Crystal & System & Method & Remark & Electric quadrupole coupling constant C_Q of the O-17 nucleus [MHz] \\
\hline
amorphous InGaZnO4 of low density (5.24 g/cm³) & O atom (bonded to 1 In, 1 Ga and 1 Zn; 3.00 Å from the defect) at an O vacancy (charge +2; the missing O was bonded to 1 In, 1 Ga and 1 Zn; nearest metals Zn at 2.2 Å, Ga at 3.0 Å, Zn at 3.4 Å, In at 3.4 Å and Zn at 3.4 Å) & LAK on r²SCAN geometries & such values missed their lab check; a learned potential made the glass; the structure isn't a minimum in HSE06; includes a lasting rearrangement of the glass & 5.79 \\